Relaxed structures from a DFT study of these cases, among others:
- the reaction HCl(g) → HCl(surface, split or whole) on hydroxylated bixbyite In2O3(111), with 3.4 bridging OH per nm², after adsorbing 0.6 HCl per nm²
- the removal of one surface atom as H2O(g) on hydroxylated bixbyite In2O3(111), with 3.4 bridging OH per nm², after adsorbing 0.6 HCl per nm²
- the reaction HCl(g) → HCl(surface, split or whole) on hydroxylated bixbyite In2O3(111), with 3.4 bridging OH per nm², after adsorbing 1.1 HCl per nm²
- the removal of one surface atom as H2O(g) on hydroxylated bixbyite In2O3(111), with 3.4 bridging OH per nm², after adsorbing 1.1 HCl per nm²
- the reaction HCl(g) → HCl(surface, split or whole) on hydroxylated bixbyite In2O3(111), with 3.4 bridging OH per nm², after adsorbing 2.3 HCl per nm²
- the removal of one surface atom as InCl3(g) on hydroxylated bixbyite In2O3(111), with 3.4 bridging OH per nm², after adsorbing 2.3 HCl per nm²
- the removal of one surface atom as H2O(g) on hydroxylated bixbyite In2O3(111), with 3.4 bridging OH per nm², after adsorbing 2.3 HCl per nm²
- the reaction HCl(g) → HCl(surface, split or whole) on hydroxylated bixbyite In2O3(111), with 3.4 bridging OH per nm², after adsorbing 3.4 HCl per nm²

They can include metastable forms and reference structures, such as a clean host or a free molecule. Learned potentials proposed many of the starting structures, and made any amorphous part.

The starting surface (H12In48O78), relaxed in r2SCAN+rVV10 with the first 49 atoms held:
138
Lattice="14.3236 0 0 -7.1618 12.4046 0 0 0 30" pbc="T T F"
H 4.276 0.312 2.001
H 11.913 3.546 2
H 5.291 8.563 2
H 0.086 6.326 2.257
H -1.729 9.163 2.256
H 1.632 9.319 2.257
O 4.125 0.157 2.938
O 12.12 3.493 2.937
O 5.232 8.755 2.94
O -0.043 6.332 3.211
O 1.694 9.202 3.21
O -1.659 9.272 3.21
O 3.449 5.996 3.622
O -3.697 6.417 3.621
O 0.241 12.394 3.621
O 8.838 3.029 3.812
O 5.363 3.233 3.812
O 7.277 6.14 3.812
O 10.528 0.131 3.859
O 2.008 3.218 3.858
O 8.942 9.053 3.859
In -1.904 5.331 4.169
In 3.492 8.091 4.17
In -1.595 11.385 4.169
In 3.666 1.933 4.328
In 7.031 1.986 4.265
In 10.812 2.209 4.328
In 9.084 5.096 4.264
In 5.364 5.319 4.264
In 7 8.26 4.328
In -0.003 8.269 4.389
In 1.7 5.216 4.525
In -3.497 8.32 4.525
In 1.79 11.269 4.525
In 0.347 2.245 4.673
In -5.394 10.978 4.673
In 5.04 11.583 4.672
O 1.87 0.644 4.817
O 12.826 1.298 4.816
O 6.782 10.46 4.818
O -0.257 4.351 5.133
O 3.517 10.007 5.134
O -3.268 10.448 5.133
O 5.279 0.783 5.196
O 11.002 4.181 5.196
O 5.197 7.437 5.195
O -1.653 7.294 5.305
O 1.667 7.327 5.305
O -0.021 10.185 5.306
O 7.312 2.246 6.328
O 5.448 4.946 6.328
O 8.719 5.211 6.328
O 10.551 1.843 6.525
O 3.48 2.343 6.525
O 7.448 8.216 6.525
O 1.941 4.882 6.689
O -3.907 8.279 6.69
O 1.958 11.645 6.69
O 0.29 2.021 6.848
O -5.56 11.139 6.848
O 5.261 11.646 6.847
In 2.056 0.873 7.168
In 5.415 1.282 7.206
In 12.536 1.345 7.168
In 10.502 4.049 7.206
In 5.562 7.071 7.206
In 6.886 10.185 7.168
In 0 4.138 7.313
In -3.581 10.332 7.313
In 3.573 10.336 7.313
In 7.16 4.134 7.367
In 8.759 1.198 7.462
In 3.817 4.217 7.462
In 1.785 6.927 7.455
In 8.902 6.987 7.463
In -2.058 7.392 7.455
In 0.265 10.487 7.456
O -0.293 6.25 7.775
O 1.89 9.026 7.775
O -1.606 9.529 7.776
O -1.934 3.386 7.948
O 5.192 9.037 7.948
O -3.265 12.383 7.947
O 6.874 0.047 8.133
O 10.842 5.931 8.132
O 3.763 6.425 8.132
O 5.598 3.041 8.376
O 8.887 3.328 8.376
O 6.994 6.033 8.376
O 12.647 0.939 9.312
O 1.65 0.979 9.313
O 7.181 10.483 9.312
O 9.13 0.844 9.463
O 0.266 3.944 9.489
O 3.326 4.073 9.464
O 9.024 7.486 9.465
O -3.882 10.2 9.49
O 3.607 10.663 9.49
O 1.49 6.98 9.807
O -1.863 7.62 9.808
O 0.367 10.204 9.807
In -0.346 6.03 9.955
In 2.108 9.089 9.955
In -1.77 9.685 9.956
In -1.694 3.052 10.11
In 5.361 9.411 10.109
In -3.672 12.343 10.109
In 7.159 12.403 10.209
In 7.329 0.003 10.328
In 3.498 6.053 10.327
In 10.653 6.345 10.328
In 8.962 2.952 10.449
In 5.236 3.164 10.45
In 7.282 6.286 10.45
In 10.834 0.174 10.463
In 1.894 2.931 10.463
In 8.75 9.296 10.464
O -2.006 5.053 10.775
O 3.784 8.141 10.775
O -1.785 11.611 10.775
O 7.053 2.119 10.892
O 8.959 5.048 10.892
O 5.468 5.234 10.892
O 3.678 1.837 11.039
O 10.89 2.266 11.04
O 6.911 8.298 11.039
O 0.026 1.94 11.402
O -5.502 11.406 11.403
O 5.462 11.46 11.403
O 2.175 4.781 11.699
O -4.11 8.127 11.698
O 1.927 11.898 11.699
H -0.115 1.95 12.355
H 5.523 11.335 12.356
H -5.427 11.523 12.357
H 2.365 4.742 12.64
H -4.225 7.989 12.642
H 1.862 12.089 12.639

The surface at one coverage (ClH13In48O78), relaxed in r2SCAN+rVV10 with the first 49 atoms held:
140
Lattice="14.3236 0 0 -7.1618 12.4046 0 0 0 30" pbc="T T F"
H 4.276 0.312 2.001
H 11.913 3.546 2
H 5.291 8.563 2
H 0.086 6.326 2.257
H -1.729 9.163 2.256
H 1.632 9.319 2.257
O 4.125 0.157 2.938
O 12.12 3.493 2.937
O 5.232 8.755 2.94
O -0.043 6.332 3.211
O 1.694 9.202 3.21
O -1.659 9.272 3.21
O 3.449 5.996 3.622
O -3.697 6.417 3.621
O 0.241 12.394 3.621
O 8.838 3.029 3.812
O 5.363 3.233 3.812
O 7.277 6.14 3.812
O 10.528 0.131 3.859
O 2.008 3.218 3.858
O 8.942 9.053 3.859
In -1.904 5.331 4.169
In 3.492 8.091 4.17
In -1.595 11.385 4.169
In 3.666 1.933 4.328
In 7.031 1.986 4.265
In 10.812 2.209 4.328
In 9.084 5.096 4.264
In 5.364 5.319 4.264
In 7 8.26 4.328
In -0.003 8.269 4.389
In 1.7 5.216 4.525
In -3.497 8.32 4.525
In 1.79 11.269 4.525
In 0.347 2.245 4.673
In -5.394 10.978 4.673
In 5.04 11.583 4.672
O 1.87 0.644 4.817
O 12.826 1.298 4.816
O 6.782 10.46 4.818
O -0.257 4.351 5.133
O 3.517 10.007 5.134
O -3.268 10.448 5.133
O 5.279 0.783 5.196
O 11.002 4.181 5.196
O 5.197 7.437 5.195
O -1.653 7.294 5.305
O 1.667 7.327 5.305
O -0.021 10.185 5.306
O 7.317 2.233 6.333
O 5.447 4.944 6.327
O 8.72 5.216 6.329
O 10.544 1.847 6.532
O 3.486 2.341 6.524
O 7.453 8.223 6.546
O 1.951 4.882 6.677
O -3.908 8.273 6.698
O 1.958 11.648 6.699
O -5.558 11.127 6.842
O 5.252 11.648 6.848
O 0.283 2.021 6.853
In 2.062 0.864 7.158
In 5.423 1.28 7.209
In 12.528 1.343 7.176
In 10.514 4.034 7.204
In 5.576 7.07 7.203
In 6.883 10.201 7.181
In 7.155 4.14 7.343
In 0.004 4.161 7.31
In -3.574 10.33 7.308
In 3.566 10.318 7.297
In 8.765 1.192 7.481
In 3.81 4.207 7.478
In 1.784 6.913 7.455
In 8.904 6.99 7.495
In -2.059 7.39 7.453
In 0.259 10.481 7.459
O -0.304 6.272 7.766
O 1.873 9.024 7.753
O -1.603 9.526 7.795
O 5.19 9.038 7.943
O -3.236 12.368 7.933
O -1.917 3.372 7.965
O 10.821 5.917 8.112
O 3.788 6.403 8.12
O 6.909 0.054 8.159
O 5.6 3.047 8.374
O 8.878 3.329 8.364
O 7.019 6.039 8.383
O 1.667 0.923 9.255
O 12.487 0.931 9.338
O 7.125 10.556 9.331
O 9.152 0.922 9.529
O 3.292 4.04 9.49
O 0.338 4.067 9.45
O 9.06 7.475 9.543
O -3.906 10.183 9.468
O 3.558 10.621 9.467
O 1.54 6.953 9.73
O -1.907 7.585 9.796
O 0.356 10.18 9.846
In 2.087 9.032 9.93
In -0.362 6.069 9.996
In -1.802 9.653 9.981
In -1.506 3.014 10.108
In 5.335 9.419 10.103
In -3.702 12.325 10.1
In -0.033 0.094 10.277
In 3.516 6.048 10.3
In 10.649 6.232 10.281
In 0.133 12.382 10.345
In 8.807 2.955 10.414
In 5.163 3.145 10.439
In 8.688 9.359 10.427
In 10.805 0.077 10.463
In 1.823 2.865 10.482
In 7.264 6.289 10.464
O -2.07 4.947 10.737
O 3.783 8.135 10.782
O -1.812 11.587 10.765
O 6.968 2.079 10.892
O 8.918 5.003 10.896
O 5.465 5.215 10.884
O 3.642 1.811 11.049
O 6.891 8.305 10.991
O 10.823 2.313 11.187
O -0.002 1.982 11.258
O -5.515 11.416 11.389
O 5.382 11.441 11.422
O 1.9 12.034 11.729
O 2.306 4.792 11.832
H 10.946 2.601 12.1
H 1.029 5.564 12.178
O 0.159 6.11 12.174
Cl -3.998 8.234 12.185
H -5.411 11.489 12.344
H 5.448 11.348 12.378
H 1.863 11.536 12.549
H 2.803 4.594 12.633
H -0.536 5.567 12.567

The surface at one coverage (Cl2H14In48O78), relaxed in r2SCAN+rVV10 with the first 49 atoms held:
142
Lattice="14.3236 0 0 -7.1618 12.4046 0 0 0 30" pbc="T T F"
H 4.276 0.312 2.001
H 11.913 3.546 2
H 5.291 8.563 2
H 0.086 6.326 2.257
H -1.729 9.163 2.256
H 1.632 9.319 2.257
O 4.125 0.157 2.938
O 12.12 3.493 2.937
O 5.232 8.755 2.94
O -0.043 6.332 3.211
O 1.694 9.202 3.21
O -1.659 9.272 3.21
O 3.449 5.996 3.622
O -3.697 6.417 3.621
O 0.241 12.394 3.621
O 8.838 3.029 3.812
O 5.363 3.233 3.812
O 7.277 6.14 3.812
O 10.528 0.131 3.859
O 2.008 3.218 3.858
O 8.942 9.053 3.859
In -1.904 5.331 4.169
In 3.492 8.091 4.17
In -1.595 11.385 4.169
In 3.666 1.933 4.328
In 7.031 1.986 4.265
In 10.812 2.209 4.328
In 9.084 5.096 4.264
In 5.364 5.319 4.264
In 7 8.26 4.328
In -0.003 8.269 4.389
In 1.7 5.216 4.525
In -3.497 8.32 4.525
In 1.79 11.269 4.525
In 0.347 2.245 4.673
In -5.394 10.978 4.673
In 5.04 11.583 4.672
O 1.87 0.644 4.817
O 12.826 1.298 4.816
O 6.782 10.46 4.818
O -0.257 4.351 5.133
O 3.517 10.007 5.134
O -3.268 10.448 5.133
O 5.279 0.783 5.196
O 11.002 4.181 5.196
O 5.197 7.437 5.195
O -1.653 7.294 5.305
O 1.667 7.327 5.305
O -0.021 10.185 5.306
O 7.331 2.234 6.327
O 5.464 4.95 6.319
O 8.719 5.222 6.326
O 10.545 1.849 6.522
O 3.474 2.325 6.516
O 7.448 8.217 6.534
O 1.951 4.888 6.681
O -3.913 8.273 6.691
O 1.958 11.632 6.705
O -5.555 11.14 6.831
O 0.291 2.031 6.854
O 5.234 11.64 6.866
In 6.881 10.194 7.149
In 2.042 0.863 7.185
In 5.422 1.269 7.209
In 12.528 1.347 7.157
In 10.498 4.05 7.19
In 5.585 7.085 7.209
In 7.167 4.132 7.34
In 0.011 4.166 7.312
In -3.585 10.332 7.31
In 3.538 10.281 7.325
In 3.83 4.197 7.415
In 8.781 1.185 7.49
In 1.788 6.918 7.461
In 8.906 6.995 7.488
In -2.05 7.391 7.462
In 0.249 10.486 7.466
O -0.29 6.257 7.818
O 1.847 8.994 7.786
O -1.628 9.525 7.772
O -1.919 3.412 7.897
O 5.192 9.044 7.979
O -3.273 12.391 7.968
O 10.823 5.93 8.109
O 3.802 6.398 8.122
O 6.92 0.092 8.154
O 5.606 3.045 8.352
O 8.886 3.33 8.362
O 7.017 6.033 8.377
O 7.244 10.505 9.247
O 1.573 0.937 9.328
O 12.548 1.033 9.316
O 3.295 3.979 9.404
O 9.248 0.922 9.524
O 0.3 3.982 9.506
O 9.057 7.466 9.532
O -3.898 10.176 9.473
O 3.458 10.503 9.512
O 0.297 10.242 9.714
O 1.599 6.918 9.753
O -1.875 7.597 9.814
In -1.626 3.051 10.024
In 1.972 9.031 10.037
In -1.797 9.674 9.977
In -0.354 6.057 10.053
In 5.408 9.57 10.12
In -3.723 12.301 10.134
In 3.512 5.924 10.235
In 10.643 6.253 10.284
In 0.155 12.38 10.346
In 7.047 12.385 10.275
In 1.868 2.851 10.429
In 8.847 2.939 10.412
In 5.2 3.101 10.416
In 8.705 9.335 10.431
In 7.257 6.288 10.453
In 3.667 12.391 10.538
O -2.089 4.955 10.683
O 3.937 8.02 10.829
O -1.821 11.608 10.771
O 6.997 2.075 10.865
O 8.911 5 10.881
O 5.45 5.176 10.863
O 3.643 1.808 11.045
O 6.882 8.304 10.971
O 10.852 2.341 11.212
O 5.414 11.43 11.254
O -0.018 1.977 11.403
O -5.518 11.404 11.393
O 1.849 12.08 11.74
O 2.334 4.676 11.791
H 3.837 8.113 11.788
H 10.958 2.684 12.109
H 1.048 5.562 12.199
O 0.206 6.111 12.213
Cl -4.017 8.203 12.185
H 1.784 11.332 12.348
H -0.134 1.973 12.359
H 0.506 7.012 12.449
H -5.453 11.421 12.355
Cl 1.492 8.962 12.518
H 2.855 4.444 12.569

The surface at one coverage (Cl4H16In48O78), relaxed in r2SCAN+rVV10 with the first 49 atoms held:
146
Lattice="14.3236 0 0 -7.1618 12.4046 0 0 0 30" pbc="T T F"
H 4.276 0.312 2.001
H 11.913 3.546 2
H 5.291 8.563 2
H 0.086 6.326 2.257
H -1.729 9.163 2.256
H 1.632 9.319 2.257
O 4.125 0.157 2.938
O 12.12 3.493 2.937
O 5.232 8.755 2.94
O -0.043 6.332 3.211
O 1.694 9.202 3.21
O -1.659 9.272 3.21
O 3.449 5.996 3.622
O -3.697 6.417 3.621
O 0.241 12.394 3.621
O 8.838 3.029 3.812
O 5.363 3.233 3.812
O 7.277 6.14 3.812
O 10.528 0.131 3.859
O 2.008 3.218 3.858
O 8.942 9.053 3.859
In -1.904 5.331 4.169
In 3.492 8.091 4.17
In -1.595 11.385 4.169
In 3.666 1.933 4.328
In 7.031 1.986 4.265
In 10.812 2.209 4.328
In 9.084 5.096 4.264
In 5.364 5.319 4.264
In 7 8.26 4.328
In -0.003 8.269 4.389
In 1.7 5.216 4.525
In -3.497 8.32 4.525
In 1.79 11.269 4.525
In 0.347 2.245 4.673
In -5.394 10.978 4.673
In 5.04 11.583 4.672
O 1.87 0.644 4.817
O 12.826 1.298 4.816
O 6.782 10.46 4.818
O -0.257 4.351 5.133
O 3.517 10.007 5.134
O -3.268 10.448 5.133
O 5.279 0.783 5.196
O 11.002 4.181 5.196
O 5.197 7.437 5.195
O -1.653 7.294 5.305
O 1.667 7.327 5.305
O -0.021 10.185 5.306
O 7.266 2.289 6.343
O 8.69 5.197 6.323
O 5.416 4.936 6.357
O 10.53 1.844 6.532
O 7.449 8.204 6.526
O 3.491 2.374 6.589
O 1.96 4.89 6.72
O -3.9 8.271 6.678
O 1.943 11.669 6.68
O 0.304 2.03 6.834
O -5.55 11.107 6.837
O 5.25 11.643 6.834
In 2.051 0.843 7.136
In 12.543 1.342 7.14
In 6.877 10.185 7.142
In 5.379 1.337 7.212
In 10.499 4.027 7.193
In 5.574 7.076 7.2
In 0.002 4.153 7.323
In -3.541 10.303 7.319
In 3.547 10.329 7.314
In 7.134 4.154 7.386
In 8.921 6.985 7.44
In 0.252 10.494 7.425
In 8.731 1.207 7.466
In 1.764 6.945 7.467
In -2.044 7.384 7.465
In 3.797 4.242 7.588
O -0.301 6.226 7.791
O 1.904 9.025 7.767
O -1.592 9.512 7.806
O -1.924 3.368 7.925
O 5.187 9.038 7.933
O -3.268 12.362 7.897
O 6.859 0.131 8.094
O 10.799 5.911 8.07
O 3.801 6.406 8.158
O 8.867 3.32 8.378
O 7.006 6.049 8.399
O 5.574 3.09 8.52
O 1.594 0.9 9.243
O 12.64 0.916 9.263
O 7.174 10.482 9.271
O 9.079 0.881 9.528
O 0.312 3.941 9.504
O 9.096 7.519 9.473
O -3.845 10.145 9.494
O 3.574 10.707 9.455
O 0.405 10.333 9.587
O 3.288 4.175 9.72
O 1.506 7.007 9.699
O -1.917 7.557 9.718
In 2.007 9.129 10.043
In -3.667 12.224 10.04
In -1.646 3.023 10.085
In -0.345 6.05 10.051
In 5.335 9.462 10.082
In -1.654 9.593 10.091
In 0.129 12.347 10.238
In 7.127 12.37 10.204
In 3.458 6.255 10.3
In 10.694 6.277 10.252
In 10.88 0.183 10.411
In 1.829 2.754 10.388
In 9.103 2.979 10.423
In 7.447 6.405 10.412
In 8.726 9.365 10.429
In 5.079 3.17 10.573
O -2.071 4.975 10.652
O -1.762 11.601 10.728
O 3.765 8.279 10.793
O 3.639 1.693 10.866
O 8.977 5.035 10.861
O 5.569 5.417 10.908
O 7.106 2.147 10.995
O 10.945 2.236 11.023
O 6.91 8.342 10.99
O -0.066 1.869 11.338
O -5.519 11.41 11.376
O 5.46 11.427 11.37
H 5.497 5.331 11.877
H 6.976 2.168 11.962
Cl -0.066 8.816 12.063
O 0.234 5.785 12.193
Cl -4.077 8.159 12.183
Cl 1.937 11.844 12.174
H -0.057 1.995 12.294
O 2.806 5.759 12.27
H 1.235 5.888 12.278
H 5.482 11.32 12.328
H -5.415 11.457 12.333
O 2.104 3.323 12.549
H 2.417 4.287 12.596
H -0.123 6.593 12.601
H 2.906 2.824 12.785
H 3.171 6.343 12.941
Cl 5.294 3.375 13.089

The surface at one coverage (Cl6H18In48O78), relaxed in r2SCAN+rVV10 with the first 49 atoms held:
150
Lattice="14.3236 0 0 -7.1618 12.4046 0 0 0 30" pbc="T T F"
H 4.276 0.312 2.001
H 11.913 3.546 2
H 5.291 8.563 2
H 0.086 6.326 2.257
H -1.729 9.163 2.256
H 1.632 9.319 2.257
O 4.125 0.157 2.938
O 12.12 3.493 2.937
O 5.232 8.755 2.94
O -0.043 6.332 3.211
O 1.694 9.202 3.21
O -1.659 9.272 3.21
O 3.449 5.996 3.622
O -3.697 6.417 3.621
O 0.241 12.394 3.621
O 8.838 3.029 3.812
O 5.363 3.233 3.812
O 7.277 6.14 3.812
O 10.528 0.131 3.859
O 2.008 3.218 3.858
O 8.942 9.053 3.859
In -1.904 5.331 4.169
In 3.492 8.091 4.17
In -1.595 11.385 4.169
In 3.666 1.933 4.328
In 7.031 1.986 4.265
In 10.812 2.209 4.328
In 9.084 5.096 4.264
In 5.364 5.319 4.264
In 7 8.26 4.328
In -0.003 8.269 4.389
In 1.7 5.216 4.525
In -3.497 8.32 4.525
In 1.79 11.269 4.525
In 0.347 2.245 4.673
In -5.394 10.978 4.673
In 5.04 11.583 4.672
O 1.87 0.644 4.817
O 12.826 1.298 4.816
O 6.782 10.46 4.818
O -0.257 4.351 5.133
O 3.517 10.007 5.134
O -3.268 10.448 5.133
O 5.279 0.783 5.196
O 11.002 4.181 5.196
O 5.197 7.437 5.195
O -1.653 7.294 5.305
O 1.667 7.327 5.305
O -0.021 10.185 5.306
O 7.246 2.292 6.349
O 5.472 4.952 6.377
O 8.713 5.25 6.354
O 10.533 1.831 6.507
O 3.521 2.393 6.565
O 7.47 8.191 6.557
O 1.968 4.89 6.716
O -3.912 8.263 6.695
O 1.929 11.64 6.679
O 0.304 2.038 6.821
O -5.557 11.148 6.83
O 5.232 11.637 6.822
In 2.065 0.888 7.137
In 12.544 1.334 7.118
In 6.879 10.189 7.108
In 5.397 1.323 7.219
In 10.495 4.05 7.194
In 5.622 7.072 7.208
In 0.001 4.163 7.302
In -3.533 10.336 7.262
In 3.527 10.322 7.298
In 8.735 1.189 7.43
In 7.174 4.177 7.412
In 1.773 6.944 7.466
In -2.051 7.396 7.481
In 0.251 10.453 7.464
In 3.814 4.234 7.57
In 8.934 7.021 7.59
O -0.293 6.258 7.782
O 1.883 9.021 7.817
O -1.593 9.503 7.783
O -1.928 3.367 7.889
O 5.162 9.044 7.869
O -3.276 12.401 7.919
O 6.874 0.077 8.083
O 10.79 5.935 8.134
O 3.819 6.373 8.109
O 8.878 3.262 8.328
O 5.575 3.094 8.533
O 7.073 6.1 8.506
O 12.705 0.868 9.218
O 1.684 1.096 9.243
O 7.158 10.426 9.218
O -3.84 10.118 9.331
O 0.338 3.978 9.437
O 9.091 0.824 9.481
O 3.515 10.72 9.454
O 1.563 6.955 9.74
O 0.309 10.209 9.749
O 3.33 4.143 9.77
O -1.886 7.565 9.794
O 9.138 7.552 9.77
In -1.612 2.964 10.029
In -0.318 6.047 10.023
In 5.325 9.579 9.978
In 2.051 9.104 10.111
In -1.818 9.643 10.057
In -3.795 12.191 10.059
In 3.541 6.246 10.236
In 0.125 12.307 10.231
In -7.097 12.36 10.184
In -3.545 6.164 10.332
In 10.908 0.179 10.403
In 9.124 2.867 10.376
In 1.764 2.869 10.472
In -5.488 9.516 10.509
In 5.164 3.25 10.588
O -1.952 4.892 10.612
In 7.552 6.32 10.595
O 3.925 8.241 10.614
O -1.826 11.697 10.643
O 9.071 4.886 10.707
O 7.092 2.138 10.943
O 5.572 5.436 10.888
O 10.988 2.198 10.976
O 3.624 1.714 11.079
O 6.908 8.509 11.103
O -5.488 11.493 11.197
O -0.105 1.856 11.293
O 5.452 11.436 11.334
H 7.014 2.124 11.916
H 5.507 5.472 11.864
H 3.776 1.63 12.036
H 6.754 8.322 12.045
O -0.21 6.412 12.226
Cl -3.404 9.319 12.232
Cl 1.839 12.162 12.222
H -0.134 1.958 12.252
H 5.491 11.312 12.289
O 3.335 6.233 12.465
H 0.379 7.166 12.48
O -3.654 6.366 12.557
Cl 1.496 8.82 12.579
H 0.097 5.618 12.694
H 2.883 7.075 12.69
Cl 1.58 3.805 12.805
H 2.818 5.491 12.841
H -3.461 7.291 12.807
H 9.751 6.203 12.855
Cl 5.264 3.284 13.061
Cl 7.573 6.444 13.115

The surface at one coverage (Cl6H18In48O78), relaxed in r2SCAN+rVV10 with the first 49 atoms held:
150
Lattice="14.3236 0 0 -7.1618 12.4046 0 0 0 30" pbc="T T F"
H 4.276 0.312 2.001
H 11.913 3.546 2
H 5.291 8.563 2
H 0.086 6.326 2.257
H -1.729 9.163 2.256
H 1.632 9.319 2.257
O 4.125 0.157 2.938
O 12.12 3.493 2.937
O 5.232 8.755 2.94
O -0.043 6.332 3.211
O 1.694 9.202 3.21
O -1.659 9.272 3.21
O 3.449 5.996 3.622
O -3.697 6.417 3.621
O 0.241 12.394 3.621
O 8.838 3.029 3.812
O 5.363 3.233 3.812
O 7.277 6.14 3.812
O 10.528 0.131 3.859
O 2.008 3.218 3.858
O 8.942 9.053 3.859
In -1.904 5.331 4.169
In 3.492 8.091 4.17
In -1.595 11.385 4.169
In 3.666 1.933 4.328
In 7.031 1.986 4.265
In 10.812 2.209 4.328
In 9.084 5.096 4.264
In 5.364 5.319 4.264
In 7 8.26 4.328
In -0.003 8.269 4.389
In 1.7 5.216 4.525
In -3.497 8.32 4.525
In 1.79 11.269 4.525
In 0.347 2.245 4.673
In -5.394 10.978 4.673
In 5.04 11.583 4.672
O 1.87 0.644 4.817
O 12.826 1.298 4.816
O 6.782 10.46 4.818
O -0.257 4.351 5.133
O 3.517 10.007 5.134
O -3.268 10.448 5.133
O 5.279 0.783 5.196
O 11.002 4.181 5.196
O 5.197 7.437 5.195
O -1.653 7.294 5.305
O 1.667 7.327 5.305
O -0.021 10.185 5.306
O 7.306 2.241 6.335
O 5.446 4.953 6.334
O 8.725 5.208 6.334
O 10.534 1.826 6.534
O 3.473 2.366 6.534
O 7.471 8.21 6.534
O 1.968 4.909 6.703
O -3.897 8.242 6.704
O 1.921 11.655 6.704
O 0.297 2.043 6.828
O -5.544 11.122 6.828
O 5.239 11.641 6.828
In 2.05 0.867 7.11
In 12.543 1.343 7.11
In 6.885 10.192 7.11
In 5.382 1.327 7.193
In 10.479 3.998 7.193
In 5.617 7.076 7.192
In 0.032 4.17 7.325
In -3.57 10.288 7.325
In 3.529 10.349 7.325
In 7.159 4.134 7.352
In 8.751 1.182 7.526
In 3.808 4.232 7.525
In 1.816 6.965 7.475
In 8.92 6.988 7.525
In -2.04 7.346 7.476
In 0.217 10.495 7.476
O -0.25 6.256 7.823
O 1.864 9.061 7.823
O -1.622 9.489 7.823
O -1.904 3.39 7.894
O 5.173 9.062 7.893
O -3.277 12.355 7.894
O 6.833 0.107 8.122
O 10.809 5.865 8.122
O 3.835 6.429 8.122
O 5.541 3.102 8.369
O 8.862 3.249 8.369
O 7.074 6.051 8.369
O 12.644 0.865 9.214
O 1.586 1.018 9.214
O 7.248 10.518 9.214
O 0.284 3.993 9.529
O -3.849 10.158 9.53
O 3.557 10.655 9.53
O 9.12 0.713 9.598
O 3.217 4.146 9.597
O 9.142 7.542 9.597
O 1.648 7.032 9.737
O -1.899 7.458 9.737
O 0.244 10.316 9.738
In -1.602 2.942 9.988
In 5.411 9.547 9.987
In -3.816 12.318 9.988
In -0.22 6.095 10.069
In 1.989 9.166 10.068
In -1.776 9.545 10.068
In 14.321 -0.001 10.174
In 7.231 0.087 10.261
In 3.619 6.095 10.261
In 10.628 6.219 10.261
In 10.947 0.205 10.498
In 1.863 2.817 10.497
In 8.963 2.949 10.459
In 5.232 3.164 10.459
In 7.284 6.288 10.459
In 8.667 9.378 10.497
O 3.741 1.77 10.8
O 7.049 2.162 10.834
O 10.916 2.355 10.8
O -2.081 4.887 10.753
O 8.922 5.024 10.834
O 5.507 5.215 10.833
O 3.965 8.161 10.754
O 6.821 8.276 10.799
O -1.893 11.759 10.754
O -0.137 1.871 11.296
O 5.606 11.35 11.295
O -5.476 11.585 11.296
H -1.964 4.931 11.717
H 3.874 8.238 11.718
H -1.913 11.64 11.719
H -0.11 1.99 12.255
H 5.489 11.314 12.254
H -5.386 11.501 12.254
O 2.989 6.095 12.394
O -3.382 6.769 12.393
O 0.386 11.944 12.393
Cl -0.094 6.191 12.514
H 2.137 6.561 12.524
H -2.563 7.291 12.52
Cl 1.837 9.224 12.515
Cl -1.755 9.383 12.514
H 0.42 10.973 12.521
H 2.797 5.186 12.73
H -4.083 7.377 12.731
H 1.265 12.24 12.731
Cl 10.448 0.091 12.92
Cl 2.02 3.307 12.919
Cl 9.012 9.003 12.92
